Formula & Case & Theory & Remark & Shortest edge length of the pseudo-cubic unit cell [angstrom] & Pseudocubic lattice parameter bpc, with apc ≤ bpc ≤ cpc [angstrom] & Longest pseudocubic axis [angstrom] \\
\hline
HfO₂ in the monoclinic P21/c phase & in-plane cell vectors of the polar phase's (011) plane scaled by -1% biaxial strain, own orientation of lowest energy & r2SCAN & not checked against measurements & 5.108 & 5.194 & 5.391 \\
silicon-doped HfO₂, antipolar orthorhombic phase (Pbca), dopant concentration 6.25% of cation sites & epitaxial constraint: polar phase (001), biaxial strain +3%, orientation of lowest energy for this phase, 1 SQS, Hf₃₀Si₂O₆₄ & LDA & not checked against measurements & 4.820 & 5.097 & 5.363 \\
antipolar orthorhombic (Pbca) HfO2 with La on 6.25% of the cation sites and compensating vacancies on 1.56% of the O sites, with the dopants filling adjacent cation planes in turn, normal to the polar phase's c axis & stress-free, Hf30La2O63 cell & PBEsol & not checked against measurements & 5.026 & 5.082 & 5.239 \\
t-phase HfO₂ (P42/nmc) with 6.25% Ca (cation-site basis) and 3.12% compensating O vacancies (O-site basis) & epitaxial constraint: polar phase (001), biaxial strain 0%, orientation of lowest energy for this phase, 1 SQS, Hf₃₀Ca₂O₆₂ & r2SCAN+rVV10 & not checked against measurements; the tetragonal cell is distorted, and is tetragonal only on average & 5.023 & 5.079 & 5.241 \\
P21/c HfO₂ with 3.12% of the cations replaced by Y and 3.12% by Nb & fully relaxed, single Hf₃₀YNbO₆₄ SQS & r2SCAN & not checked against measurements & 5.119 & 5.187 & 5.298 \\
P21/c monoclinic phase of Hf₀.₅Zr₀.₅O₂ with Ti dopants occupying 6.25% of cation sites & epitaxial constraint: polar phase (001), biaxial strain -2%, orientation of lowest energy for this phase, 1 SQS, Hf₁₅Zr₁₅Ti₂O₆₄ & r2SCAN+rVV10 & not checked against measurements & 4.918 & 5.138 & 5.328 \\
antipolar orthorhombic (Pbca) HfO2 with Ce on 6.25% of the cation sites & clamped to the polar phase's (111) plane at 0% biaxial strain, in its own lowest orientation, one quasi-random Hf30Ce2O64 cell & r2SCAN & not checked against measurements & 5.048 & 5.088 & 5.253 \\
tetragonal polymorph of ZrO₂ (P42/nmc) with 3.12% of its cation sites taken by Lu and 3.12% by Ta & fully relaxed, single Zr₃₀LuTaO₆₄ SQS & PBEsol & not checked against measurements & 5.069 & 5.073 & 5.181 \\